Crystal, Symmetry, Theory, Largest longitudinal e [C/m²], Largest longitudinal d [pC/N], Largest shear d [pC/N], Size of hydrostatic d [pC/N], Largest longitudinal g [mV m/N], Largest thickness coupling k2 [%]
orthorhombic YNbPt2Sn2, Pmn21, r²SCAN, 0.19, 1.3, 2.5, 0.5, 6.4, 0.1